First-principles data

## wz-Al0.67Sc0.33N:Mg,Si with 2.08% Mg and 2.08% Si as percentages of all cation sites, fully relaxed, single Al30Sc16SiMgN48 SQS
r2SCAN+rVV10 results
effective coordination number of Si: 4.0
mean bond length of Si: 1.792 Å
effective coordination number of N: 3.8
mean bond length of N: 1.943 Å

## antipolar orthorhombic (Pbca) ZrO2 with Si on 6.25% of the cation sites and Ti on 6.25% of the cation sites, stress-free, one quasi-random Zr28Si2Ti2O64 cell
r2SCAN+rVV10 results
effective coordination number of Si: 4.8
mean bond length of Si: 1.761 Å
effective coordination number of Zr: 6.7
mean bond length of Zr: 2.142 Å
effective coordination number of Ti: 5.9
mean bond length of Ti: 2.015 Å